Compound	Space group	Theory	Remark	Result	observed
Ba3Ga3NbSi2O14	P321	HSE06	-	calculated lowest direct bandgap 5.36 eV; calculated E_gap with SO coupling 5.25 eV; density ρ 5.02 g cm⁻³; E_hull (compound itself excluded from the hull) -12 meV per atom	-
Mg2PN3	Cc	HSE06	-	calculated lowest direct bandgap 4.81 eV	-
SrMgF4	Cmc2_1	HSE06	-	calculated lowest direct bandgap 9.18 eV	-
Sn2Te5	C2/m	HSE06	-	calculated lowest direct bandgap 0.81 eV; calculated E_gap with SO coupling 0.31 eV	-
ZnBeGe2N4	I-4	HSE06	-	calculated lowest direct bandgap 3.81 eV; calculated E_gap with SO coupling 3.81 eV	-
SnGe3O8	Immm	r2SCAN	-	calculated lowest direct bandgap 2.10 eV	-
SrAl2Sb2O7	R32	HSE06	-	calculated lowest direct bandgap 4.67 eV	-
CuIn3P2Te2	P-4m2	HSE06	-	calculated lowest direct bandgap 0.79 eV; calculated E_gap with SO coupling 0.63 eV; density ρ 5.38 g cm⁻³; E_hull (compound itself excluded from the hull) 14 meV per atom	-
SrB2O4	Pbcn	HSE06	-	calculated lowest direct bandgap 6.84 eV; density ρ 3.30 g cm⁻³; E_hull (compound itself excluded from the hull) 7 meV per atom	-
In4S5	C2/m	HSE06	-	calculated lowest direct bandgap 2.20 eV	-
TmFeO3	Pnma	HSE06	4f levels left out	calculated lowest direct bandgap 3.67 eV	-
KMgAs	P4/nmm	HSE06	-	calculated lowest direct bandgap 2.00 eV; calculated E_gap with SO coupling 1.86 eV	-
LiGeSbSe3	P3m1	HSE06	-	calculated lowest direct bandgap 0.97 eV; calculated E_gap with SO coupling 0.82 eV	-
NaGe3P3	Pmc2_1	r2SCAN	-	calculated lowest direct bandgap 1.70 eV	-
Al5O6(BO3)	Cmc21	HSE06	-	calculated lowest direct bandgap 6.84 eV; density ρ 2.94 g cm⁻³; E_hull (compound itself excluded from the hull) -12 meV per atom	density 2.92 g/cm³ (ceramic, 99% dense)
HgGa2Se2	R-3m	HSE06	-	calculated lowest direct bandgap 1.70 eV; calculated E_gap with SO coupling 1.66 eV	-